Computed values

Ag2 Cu1 Sn1 (Pmn21, no. 31) by PBEsol → E_form 0.0 eV per atom
Bi3 S2 Sb1 Te4(010) slab (Cm, no. 8), 8.4 Å film by LDA → surface formation energy 0.5 J/m2
C1 N4 Nb5(110) slab (I4/m, no. 87), 14.8 Å film by PBE → E_vac − EF 3.3 eV
SnSeTe, sheet by PBE → E_vac − EF 5.2 eV